At the r²SCAN molecular dynamics level, the recoil ejection of MgF from the surface of (100) surface of MgO, initially bare, where 11.4 O per nm² are each replaced by 2 F (kick along the outward normal to the group MgF as a whole with ligands that it shared with its neighbours, which has 4 Mg-F and 1 F-Mg bonds to the surface and whose Mg lies 0.45 Å below the highest atom, 1.41 nm² cell at 0 K, one trajectory after a recoil of 13.8 eV) shows a local moment μ(MgF) (within atomic spheres, t = 60.04 fs) of 0.00 μB, a local moment μ(MgF) (within atomic spheres, t = 74.71 fs) of 0.00 μB, a local moment μ(MgF) (within atomic spheres, t = 90.9 fs) of 0.00 μB and a local moment μ(MgF) (within atomic spheres, t = 110.11 fs) of 0.10 μB.